DFT results

Formula; Space group; Method; Remark; E_mix (ref. InGaAlN3 and InScAlN3, both Cm) [meV per atom]
In2ScGaAl2N6; Cm; LAK; doubtful: it includes the strain energy of another functional's geometry; 5.904